According to PBE0-D3(BJ)//ωB97X-D3(BJ), the gas-phase dissociative ionization e⁻ + HfMeF → HfF⁺ + CH3 + 2 e⁻ (remark: not checked against measurements; the spin-orbit correction may lower a closed shell slightly too much) has a reaction threshold energy from thermochemistry at 0 K of 10.00 eV.
At the B2GP-PLYP-D3(BJ)//ωB97X-D3(BJ) level, gas-phase negative ion formation via e⁻ + InFI → InF + I⁻ (remark: not checked against measurements) shows a reaction threshold energy from thermochemistry at 0 K of -2.17 eV.
According to PBE0-D3(BJ)//ωB97X-D3(BJ), the gas-phase ion-pair formation e⁻ + Ta(NtBu)Br → TaBr⁻ + NtBu⁺ (rearranged) + e⁻ (remark: not checked against measurements; a ground state's spin is unsure) has a reaction threshold energy from thermochemistry at 0 K of 10.59 eV.
At the ωB97M-V//ωB97X-D3(BJ) level, the gas-phase dissociative electron attachment e⁻ + OMCTS → C8H23O4Si4⁻ (SMILES [CH2][Si]1(C)O[Si](C)(C)O[Si](C)(C)O[Si](C)(C)O1) + H (parent molecule: octamethylcyclotetrasiloxane) (remark: not checked against measurements) shows a reaction threshold energy from thermochemistry at 0 K of 2.90 eV.
At the PBE0-D3(BJ)//ωB97X-D3(BJ) level, the gas-phase dissociative electron attachment e⁻ + Ru(CO)2(NH3) → Ru(CO)(NH3)⁻ + CO (remark: not checked against measurements) shows a reaction threshold energy from thermochemistry at 0 K of 1.32 eV.
According to PBE0-D3(BJ)//ωB97X-D3(BJ), the gas-phase dissociative ionization e⁻ + GaMe(NCO) → GaMe + NCO⁺ + 2 e⁻ (remark: not checked against measurements) has a reaction threshold energy from thermochemistry at 0 K of 14.68 eV.
According to B2GP-PLYP-D3(BJ)//ωB97X-D3(BJ), the electron-induced heterolysis GeH(NH2) → GeH⁺ + NH2⁻ in the gas phase (remark: not checked against measurements) has a reaction threshold energy from thermochemistry at 0 K of 10.84 eV.
According to B2GP-PLYP-D3(BJ)//ωB97X-D3(BJ), the gas-phase DEA channel SiH3(SH) + e⁻ → SiH3 + SH⁻ (remark: not checked against measurements) has a reaction threshold energy from thermochemistry at 0 K of 1.48 eV.
At the r²SCAN-D4//ωB97X-D3(BJ) level, the gas-phase dissociative electron attachment e⁻ + GaMe2(OMe) → GaMe2 + OCH3⁻ (remark: not checked against measurements) shows a reaction threshold energy from thermochemistry at 0 K of 2.46 eV.
According to PBE0-D3(BJ)//ωB97X-D3(BJ), the fragmentation of an isolated SnCl2(CO) molecule into SnCl2⁻ and CO upon electron attachment (remark: not checked against measurements) has a reaction threshold energy from thermochemistry at 0 K of -1.40 eV.
According to B2GP-PLYP-D3(BJ)//ωB97X-D3(BJ), the gas-phase dissociative ionization e⁻ + SbPhCl2 → SbPhCl + Cl⁺ + 2 e⁻ (remark: not checked against measurements) has a reaction threshold energy from thermochemistry at 0 K of 16.27 eV.
According to CCSD(T)//ωB97X-D3(BJ), the gas-phase ion-pair formation e⁻ + InMe2(nPr) → InMe(nPr)⁺ + CH3⁻ + e⁻ (remark: not checked against measurements) has a reaction threshold energy from thermochemistry at 0 K of 8.34 eV.
According to ωB97M-V//ωB97X-D3(BJ), the gas-phase dissociative electron attachment e⁻ + VCl3(SMe) → VCl2(SMe)⁻ + Cl (remark: not checked against measurements; far from the other functionals) has a reaction threshold energy from thermochemistry at 0 K of 0.48 eV.
According to B2GP-PLYP-D3(BJ)//ωB97X-D3(BJ), gas-phase negative ion formation via e⁻ + NCO → CN + O⁻ (parent molecule: the neutral radical of the isocyanato ligand) (remark: not checked against measurements) has a reaction threshold energy from thermochemistry at 0 K of 4.53 eV.
At the CCSD(T)//ωB97X-D3(BJ) level, the gas-phase dissociative electron attachment e⁻ + SiH(OEt) → Si(OEt) + H⁻ (remark: not checked against measurements) shows a reaction threshold energy from thermochemistry at 0 K of 2.46 eV.
According to r²SCAN-D4//ωB97X-D3(BJ), the reaction CH2=CHCN(g) + e⁻ → CH2CCN(g) + H⁻(g) (parent molecule: acrylonitrile) (remark: not checked against measurements) has a reaction threshold energy from thermochemistry at 0 K of 3.44 eV.